PBEsol run on LaYAl2O6 (space group R32), -1% [0001] uniaxial strain finished: theoretical smallest valence-to-conduction band gap at the same k-point = 4.444 eV